Cd₃HgS₃Te (R3m, no. 160) / PET-OMAD-S (machine-learned potential) / V/N 27.0 Å3/atom